First-principles data

Zn6Pt2Mg (C2/m) was studied in DFT (r2SCAN), where its 450 nm reflectance equals 59 %, its 550 nm reflectance equals 61 %, its 633 nm reflectance equals 64 % and its 650 nm reflectance equals 65 %.

Rh2YbSi2 (I4/mmm) was studied in DFT (r2SCAN), where its electron occupation of the 3p subshell per silicon atom equals 2.7 and its Si 3p-band center vs. EF (occupied states) equals -4.00 eV.